DFT results

KO3Br [R3m] (+3% shear strain between [0001] and [11-20]) was studied in PBEsol, where its mean NN distance equals 1.912 Å, its shortest K–X distance (X in the first shell) equals 2.829 Å and its longest K bond length in the first coordination shell equals 3.080 Å.

Within HSE06, lutetium orthoniobate [P-4m2] is found to have a computed E_gap of 3.04 eV.

Within r²SCAN, BaTi2SnO6 [P4/mmm] is found to have a ΔHf of -2.92 eV per atom.

HfPtS4 [P2/m] (-3.6% biaxial strain in the (100) plane, other dimensions held) was studied in PBE (remark: doubtful), where its conduction-band effective mass equals 0.60 m_e.